Simulation summary

We ran CCSD(T)//ωB97X-D3(BJ) on dissociative ionization of gaseous RuOBr into RuO + Br⁺ + 2 e⁻ by electron impact (remark: not checked against measurements; some of this molecule's thresholds have a large triples correction; a ground state's spin is unsure) and found that its thermochemical threshold at 0 K is 14.76 eV. When the gas-phase ion-pair formation e⁻ + BH3 → BH2⁺ + H⁻ + e⁻ is calculated with PBE0-D3(BJ)//ωB97X-D3(BJ) (remark: not checked against measurements), the thermochemical threshold at 0 K is 12.16 eV. When the gas-phase dissociative electron attachment e⁻ + VO(NH2)3 → VO(NH2)2 + NH2⁻ is calculated with r²SCAN-D4//ωB97X-D3(BJ) (remark: not checked against measurements), the thermochemical threshold at 0 K is 2.68 eV. We ran B2GP-PLYP-D3(BJ)//ωB97X-D3(BJ) on H-atom loss on electron ionization of gaseous (CH2SiH3)2 (products: SiH3CHCH2SiH3⁺ + H + 2 e⁻) (parent molecule: 1,4-disilabutane) (remark: not checked against measurements) and found that its thermochemical threshold at 0 K is 10.87 eV. When the gas-phase dissociative electron attachment e⁻ + SbCl2(NHMe) → SbCl(NHMe)⁻ + Cl is calculated with B2GP-PLYP-D3(BJ)//ωB97X-D3(BJ) (remark: not checked against measurements), the thermochemical threshold at 0 K is 2.00 eV. When e⁻ + C2F6 → [CF3]⁻ + CF3 (DEA, gas phase) (parent molecule: hexafluoroethane) is calculated with PBE0-D3(BJ)//ωB97X-D3(BJ) (remark: not checked against measurements), the thermochemical threshold at 0 K is 2.40 eV. We ran ωB97M-V//ωB97X-D3(BJ) on the gas-phase ion-pair formation e⁻ + GeMe3(OSiMe3) → GeMe3⁺ + OSiMe3⁻ + e⁻ (remark: not checked against measurements) and found that its thermochemical threshold at 0 K is 8.12 eV. When the gas-phase dissociative ionization e⁻ + V(NMe2)2 → V(NMe2) + NMe2⁺ + 2 e⁻ is calculated with PBE0-D3(BJ)//ωB97X-D3(BJ) (remark: not checked against measurements; a ground state's spin is unsure; the ion is taken intact, though it has a lower isomer), the thermochemical threshold at 0 K is 11.75 eV. When the gas-phase dissociative electron attachment e⁻ + AlMe(acac) → Al(acac) + CH3⁻ (acac: acetylacetonato) is calculated with r²SCAN-D4//ωB97X-D3(BJ) (remark: not checked against measurements), the thermochemical threshold at 0 K is 2.17 eV. We ran PBE0-D3(BJ)//ωB97X-D3(BJ) on the gas-phase dissociative electron attachment e⁻ + Cu(allyl) → Cu⁻ + allyl (remark: not checked against measurements) and found that its thermochemical threshold at 0 K is 0.58 eV. We ran PBE0-D3(BJ)//ωB97X-D3(BJ) on the gas-phase dissociative electron attachment e⁻ + GaH3(NHMe2) → GaH2(NHMe2) + H⁻ (remark: not checked against measurements) and found that its thermochemical threshold at 0 K is 2.83 eV. When the gas-phase dissociative ionization e⁻ + Ir(iPr-amd)(CO)2 → Ir(iPr-amd)(CO)⁺ + CO + 2 e⁻ (iPr-amd: N,N'-diisopropylacetamidinato) is calculated with B2GP-PLYP-D3(BJ)//ωB97X-D3(BJ) (remark: not checked against measurements), the thermochemical threshold at 0 K is 9.70 eV. When the gas-phase electron-impact dissociative ionization MgI(NH2) + e⁻ → NH2⁺ + MgI + 2e⁻ is calculated with PBE0-D3(BJ)//ωB97X-D3(BJ) (remark: not checked against measurements), the thermochemical threshold at 0 K is 14.40 eV. We ran ωB97M-V//ωB97X-D3(BJ) on the gas-phase dissociative ionization e⁻ + Ru(allyl)I(CO)3 → Ru(allyl)(CO)3 + I⁺ + 2 e⁻ (remark: not checked against measurements; includes a large, rough spin-orbit shift) and found that its thermochemical threshold at 0 K is 12.72 eV. We ran CCSD(T)//ωB97X-D3(BJ) on the dissociation of an isolated IrOF molecule into IrF and O⁻ upon capture of a free electron (remark: not checked against measurements; some of this molecule's thresholds have a large triples correction; includes a large, rough spin-orbit shift) and found that its thermochemical threshold at 0 K is 4.73 eV. When the gas-phase dissociative electron attachment e⁻ + AlFCl → AlCl⁻ + F is calculated with ωB97M-V//ωB97X-D3(BJ) (remark: not checked against measurements), the thermochemical threshold at 0 K is 4.42 eV. When the gas-phase dissociative ionization e⁻ + Si(OH)(OMe)3 → Si(OMe)3⁺ + OH + 2 e⁻ is calculated with B2GP-PLYP-D3(BJ)//ωB97X-D3(BJ) (remark: not checked against measurements), the thermochemical threshold at 0 K is 11.82 eV. When the ionizing collision of an electron with a free TiF molecule yielding Ti + F⁺ + 2e is calculated with B2GP-PLYP-D3(BJ)//ωB97X-D3(BJ) (remark: not checked against measurements; a ground state's spin is unsure), the thermochemical threshold at 0 K is 23.07 eV. When the gas-phase dissociative electron attachment e⁻ + SiF2(OtBu) → SiF2 + OtBu⁻ is calculated with ωB97M-V//ωB97X-D3(BJ) (remark: not checked against measurements), the thermochemical threshold at 0 K is 0.96 eV. We ran ωB97M-V//ωB97X-D3(BJ) on the gas-phase dissociative ionization e⁻ + CF3CH=CHF → CF3CCHF⁺ (rearranged) + H + 2 e⁻ (parent molecule: (E)-1,3,3,3-tetrafluoropropene) and found that its thermochemical threshold at 0 K is 12.66 eV. When the gas-phase dissociative electron attachment e⁻ + Zn(OH)(dmap) → Zn(dmap) + OH⁻ (dmap: 1-dimethylamino-2-propoxo) is calculated with ωB97M-V//ωB97X-D3(BJ) (remark: not checked against measurements), the thermochemical threshold at 0 K is 2.63 eV. When the gas-phase dissociative ionization e⁻ + GeH3Et → GeH2Et⁺ + H + 2 e⁻ is calculated with r²SCAN-D4//ωB97X-D3(BJ) (remark: not checked against measurements), the thermochemical threshold at 0 K is 10.78 eV. We ran ωB97M-V//ωB97X-D3(BJ) on the gas-phase dissociative electron attachment e⁻ + SiHFCl2 → SiHFCl + Cl⁻ (remark: not checked against measurements) and found that its thermochemical threshold at 0 K is 1.35 eV. When the gas-phase dissociative electron attachment e⁻ + Si(allyl)Cl3 → SiCl3⁻ + allyl is calculated with CCSD(T)//ωB97X-D3(BJ) (remark: not checked against measurements), the thermochemical threshold at 0 K is 0.45 eV. When the gas-phase dissociative ionization e⁻ + CH2(SiMe3)2 → (CH3)2SiCH2Si(CH3)3 + CH3⁺ + 2 e⁻ (parent molecule: bis(trimethylsilyl)methane) is calculated with r²SCAN-D4//ωB97X-D3(BJ) (remark: not checked against measurements), the thermochemical threshold at 0 K is 13.75 eV. When the gas-phase dissociative ionization e⁻ + SnMe3(O2CH) → SnMe2(O2CH)⁺ + CH3 + 2 e⁻ is calculated with ωB97M-V//ωB97X-D3(BJ) (remark: not checked against measurements), the thermochemical threshold at 0 K is 9.12 eV. We ran PBE0-D3(BJ)//ωB97X-D3(BJ) on the gas-phase dissociative ionization e⁻ + AlH3(thf) → AlH2(thf) + H⁺ + 2 e⁻ (thf: tetrahydrofuran) (remark: not checked against measurements) and found that its thermochemical threshold at 0 K is 17.12 eV. When the gas-phase dissociative electron attachment e⁻ + AsMe2(iPr) → AsMe2 + iPr⁻ is calculated with B2GP-PLYP-D3(BJ)//ωB97X-D3(BJ) (remark: not checked against measurements), the thermochemical threshold at 0 K is 2.85 eV. We ran ωB97M-V//ωB97X-D3(BJ) on the gas-phase dissociative ionization e⁻ + MoCl5(NMe3) → MoCl5⁺ + NMe3 + 2 e⁻ (remark: not checked against measurements; far from the other functionals) and found that its thermochemical threshold at 0 K is 10.36 eV. When the gas-phase dissociative ionization e⁻ + Ru(CO)3(tBu-dad) → Ru(CO)3 + tBu-dad⁺ + 2 e⁻ (tBu-dad: 1,4-di-tert-butyl-1,4-diazabutadiene) is calculated with PBE0-D3(BJ)//ωB97X-D3(BJ) (remark: not checked against measurements), the thermochemical threshold at 0 K is 10.87 eV. When dissociative ionization of gaseous PtI3 into PtI2 + I⁺ + 2 e⁻ by electron impact is calculated with ωB97M-V//ωB97X-D3(BJ) (remark: not checked against measurements; includes a large, rough spin-orbit shift), the thermochemical threshold at 0 K is 11.49 eV. When dissociative ionization of gaseous TiF2Cl into TiF2 + Cl⁺ + 2 e⁻ by electron impact is calculated with CCSD(T)//ωB97X-D3(BJ) (remark: not checked against measurements), the thermochemical threshold at 0 K is 17.78 eV.